* MgCu2SnTe4 [I-42m], Nb substituting for Sn, 1 in 4: r2SCAN meta-GGA net spin moment of the cell 1 μB, largest spin moment on one atom 0.886 μB
* chalcopyrite GaAgS₂ [I4̄2d, #122], point defect Y(Ag), 1/16 substitution: r2SCAN meta-GGA (remark: doubtful: the moment doesn't fit the electron count, so bands are partly filled on this k-mesh) net spin moment of the cell 1.546 μB, largest spin moment on one atom 0.327 μB
* Al₄NP₃ [R3m, #160], point defect Si(P) (site 3 of 3), 1/12 substitution: r2SCAN meta-GGA (remark: doubtful: the moment doesn't fit the electron count, so bands are partly filled on this k-mesh) net spin moment of the cell 0.556 μB, largest spin moment on one atom 0.153 μB
* Mn₂La₃Sb₃O₁₄ [R3̄m, #166], point defect In(Mn) (8-fold site), 1/4 substitution: r2SCAN+rVV10 (remark: doubtful: the moment doesn't fit the electron count, so bands are partly filled on this k-mesh) net spin moment of the cell 15.56 μB, largest spin moment on one atom 4.400 μB
* B3 BeS, point defect Bi(S), 1/27 substitution: mBJ net spin moment of the cell 1 μB, largest spin moment on one atom 0.507 μB
* rhombohedral BiFeO3 [R3c], Au substituting for Bi, 1 in 8: DFT (PBEsol) net spin moment of the cell 0.000 μB, largest spin moment on one atom 3.507 μB
* Rb₂ZnGe (rubidium zinc germanide) [Cmcm, #63], point defect V(Ge) (q = 0), supercell of 32 atoms: WC (remark: doubtful) net spin moment of the cell 0.000 μB
* Tl₂ZrBr₆ (thallium zirconium bromide) [C2/m, #12], point defect Pb(Tl), 1/8 substitution: MS1 net spin moment of the cell 0.999 μB, largest spin moment on one atom 0.588 μB
* CsKAgSb (cesium potassium silver antimonide) [Ama2, #40], point defect V(K) (q = 0), supercell of 32 atoms: DD-r2SCANH (remark: doubtful) net spin moment of the cell 1 μB
* Al₃InP₃As [R3m, #160], point defect V(In) (q = 0), supercell of 32 atoms: PBEsol+SOC (remark: doubtful: the moment doesn't fit the electron count, so bands are partly filled on this k-mesh) net spin moment of the cell 0.775 μB, largest spin moment on one atom 0.248 μB, largest orbital moment on one atom, in size 0.000 μB
* Ca₃AsP₂ [P6̄2m, #189], point defect Si(As), 1/6 substitution: SCAN+rVV10 (remark: doubtful: the moment doesn't fit the electron count, so bands are partly filled on this k-mesh) net spin moment of the cell 0.500 μB, largest spin moment on one atom 0.074 μB
* scheelite-type MoCaO₄, point defect Ni(Mo), 1/4 substitution: TM net spin moment of the cell 4 μB, largest spin moment on one atom 1.370 μB
* CoMnO₃ (cobalt manganese oxide) [R3̄, #148], point defect V(Mn) (q = 0), supercell of 40 atoms: r2SCAN meta-GGA net spin moment of the cell 7 μB, largest spin moment on one atom 2.788 μB
* NaYCoWO6 [P21], neutral Y-on-Na antisite, 40-atom cell: HSE06 hybrid DFT net spin moment of the cell 10 μB, largest spin moment on one atom 2.652 μB
* CdCu₂SiS₄ [Pmn2₁, #31], point defect Sb(Cd), 1/4 substitution: r2SCAN+D4 net spin moment of the cell 1 μB, largest spin moment on one atom 0.283 μB
* Sc₅Al₃N₈ (scandium aluminum nitride) [P4̄, #81], point defect V(N) (q = 0) (next to 2 Al and 2 Sc), supercell of 32 atoms: r2SCAN meta-GGA net spin moment of the cell 1 μB, largest spin moment on one atom 0.088 μB
* two-layer pseudowollastonite (CaSiO₃), point defect Sb(Ca) (site 2 of 2), 1/6 substitution: DFT (PBEsol) net spin moment of the cell 1 μB, largest spin moment on one atom 0.169 μB
* wolframite-type ScNbO4 [P2/c], Ir substituting for Nb, 1 in 4: DFT-LDA net spin moment of the cell 2 μB, largest spin moment on one atom 1.035 μB
* LiTl₂GaF₆ (lithium thallium gallium fluoride) [P3̄m1, #164], point defect V(F) (q = 0), supercell of 30 atoms: r2SCAN+rVV10 net spin moment of the cell 1 μB, largest spin moment on one atom 0.139 μB
* AsS [P212121], neutral As interstitial, 32-atom cell: OFR2 net spin moment of the cell 1 μB, largest spin moment on one atom 0.268 μB
* Ba₂ZrTiO₆ (barium zirconium titanium oxide) [P4mm, #99], point defect Zrᵢ (q = 0), supercell of 30 atoms: EV93 net spin moment of the cell 1.996 μB, largest spin moment on one atom 0.985 μB
* Al₃Ga₂BN₆ [R3, #146], point defect Hg(Ga) (site 2 of 2), 1/8 substitution: r2SCAN meta-GGA net spin moment of the cell 1 μB, largest spin moment on one atom 0.142 μB
* SrCaSb (strontium calcium antimonide) [I4/mmm, #139], point defect Pb(Sb), 1/10 substitution: r2SCAN meta-GGA net spin moment of the cell 1 μB, largest spin moment on one atom 0.030 μB
* Rh2O3(II)-type Al₂O₃, point defect As(O) (site 1 of 2), 1/24 substitution: PBEsol+SOC net spin moment of the cell 0.997 μB, largest spin moment on one atom 0.296 μB, largest orbital moment on one atom, in size 0.018 μB
* MnCo₄Ga₃ intermetallic [R3̄m, #166], point defect Fe(Co) (8-fold site), 1/16 substitution: DFT (PBEsol) net spin moment of the cell 17.15 μB, largest spin moment on one atom 2.894 μB
* Sr₄TiCoO₈ (strontium titanium cobalt oxide) [Cmmm, #65], point defect N(O) (next to 1 Co), 1/16 substitution: r2SCAN meta-GGA net spin moment of the cell 3 μB, largest spin moment on one atom 0.827 μB
* AgLaSrS₂Te [Cmcm, #63], point defect Bi(Te), 16.7% Bi-doped: DFT (PBEsol) (remark: doubtful: the k-mesh, or the interpolation on it, may be too coarse) net spin moment of the cell 0.333 μB, largest spin moment on one atom 0.085 μB
* double perovskite OsFeCa₂O₆ [P2₁/c, #14], point defect Fᵢ (q = 0), supercell of 40 atoms: mBEEF (remark: doubtful: the moment doesn't fit the electron count, so bands are partly filled on this k-mesh) net spin moment of the cell 27.89 μB, largest spin moment on one atom 4.068 μB
* Sr₄HfO₆ (strontium hafnium oxide) [R3̄c, #167], point defect Hᵢ (q = 0), supercell of 44 atoms: DFT (PBEsol) (remark: doubtful) net spin moment of the cell 0.984 μB
* wolframite-type MoMgO₄, point defect Ag(Mg), 1/4 substitution: r2SCAN meta-GGA net spin moment of the cell 1 μB, largest spin moment on one atom 0.463 μB
* corundum-type In2O3 [R-3c], Li substituting for In, 25% Li: DFT-LDA net spin moment of the cell 2 μB, largest spin moment on one atom 0.343 μB
* Bi₂Si₃O₉ [P6₃/m, #176], point defect Cr(Bi), 1/4 substitution: PBEsol+SOC net spin moment of the cell 2.998 μB, largest spin moment on one atom 2.758 μB, largest orbital moment on one atom, in size 0.058 μB